First-principles data

## GaAl4N5 (R3m)
Slack's formula on r2SCAN's elastic constants results
κ_L (Slack, 300 K): 34.8 W/m-K

## GeRe2O6 (P-31m, trigonal)
Slack's formula on r2SCAN's elastic constants results
κ_L (Slack, 300 K): 33.8 W/m-K